First-principles data

MnIn7As8S32 [I-4]
functional: r²SCANh
calculated band gap: 1.26 eV

(20-1) U2CoGe2 surface [C2/m]
functional: DFT-r2SCAN
meta-GGA (r2SCAN) adsorption energy for *H: -0.609 eV
r2SCAN-calculated adsorption energy E_ads for CO: -1.31 eV
E_ads(H) − E_ads(CO) (r²SCAN): 0.70 eV

La4SbTe7 [P-4m2]
functional: DFT-r2SCAN
shear modulus G: 29 GPa
modulus of elasticity in tension: 75 GPa

(21-30) ThNiAl surface [P-62m], no spin
functional: DFT-r2SCAN
surface energy γ: 1.56 J/m^2

Ta2WRe [Fm-3m]
functional: revTPSS
enthalpy of formation: -0.28 eV atom⁻¹

Sr2ZnMoO6 [I4/m]
functional: derived from a search for surface states (r²SCAN)
remark: may differ on a face or cut of like energy
semilocal E_g(surface)/E_g(bulk): 81 %

Ca3MoO6 [R-3]
functional: the study of doping limits (r²SCAN+rVV10, against HSE06's band edges)
depth of the n-type pinning level below the bottom of the conduction band: -0.50 eV
Fermi-level limit for hole doping, measured upward from the top of the valence band: 1.47 eV

CaAl12 [I4/mmm]
functional: DFT-r2SCAN
lowest antisite pair formation energy: 2.17 eV